First-principles data

formula, symmetry, method, remark, formation energy [eV/atom]
CaZnSi2, #166, GGA-PBEsol, -, -0.15
BaYCuSe3, #63, r2SCAN+D3(BJ), -, -1.86
YFe2Ga2C, #123, rSCAN, doubtful: it includes the strain energy of another functional's geometry, -0.26
Zr2SnS6, #12, LDA, -, -1.42
Cd2HgZnSe3S, #25, SevenNet-l3i5 (machine-learned potential), -, -0.54
Sr2ZnO2ClBr, #107, r2SCAN+D3(BJ), -, -2.56
Ba3SnTe4, Pm-3m, MS-PBEl, doubtful: it includes the strain energy of another functional's geometry, -1.42
C2Si3Ge5, #160, AM05, doubtful: it includes the strain energy of another functional's geometry, 0.48